DFT results

- rhombohedral Ru₃Ir₃Co (#160): DFT (PBEsol) (remark: without LO-TO splitting) highest-frequency Γ mode without LO–TO splitting 271 cm^-1
- tetragonal ordered ZnS₀.₈Te₀.₂ (#82): Stillinger-Weber (force field) (remark: without LO-TO splitting) highest-frequency Γ mode without LO–TO splitting 453 cm^-1
- monoclinic LaZrNbN₃ (#11): PET-OMAD-S (machine-learned potential) (remark: without LO-TO splitting) highest-frequency Γ mode without LO–TO splitting 585 cm^-1
- rhombohedral ordered Cd₀.₈Zn₀.₂Se (#160): DFT (PBEsol) (remark: without LO-TO splitting) highest-frequency Γ mode without LO–TO splitting 221 cm^-1
- rhombohedral SrAu₂Cu (#166): DFT (PBEsol) (remark: without LO-TO splitting) highest-frequency Γ mode without LO–TO splitting 189 cm^-1
- tetragonal Ir₂Co₃ (#139): PET-OMat-S (machine-learned potential) (remark: without LO-TO splitting) highest-frequency Γ mode without LO–TO splitting 240 cm^-1
- orthorhombic Sn₂GeSiO₈ (#44): MACE-MPA-0+D3(BJ) (machine-learned potential) (remark: without LO-TO splitting) highest-frequency Γ mode without LO–TO splitting 825 cm^-1
- LaRh4In6 (I-42m): PET-MAD-S 1.6 (machine-learned potential) (remark: without LO-TO splitting) highest-frequency Γ mode without LO–TO splitting 237 cm^-1